When an oxygen vacancy (V_O) in the vicinity of the β-Ga2O3(-201)/amorphous Al2O3 interface (4.4 Å from interface 2 in a-Al2O3, coordinated by 3 Al) is calculated with DFT-r2SCAN (remark: one site in one model; one charge is only metastable; the same calculation in HSE06 missed its lab check), the transition level above valence band of β-Ga2O3 (+1/0) is 3.76 eV.